1. BaCdIn3 (I-4m2): DFT-r2SCAN (remark: without LO-TO splitting) top zone-centre optical mode 157 1/cm
2. TaAsSe (Pbcm): DFT-r2SCAN (remark: without LO-TO splitting) top zone-centre optical mode 292 1/cm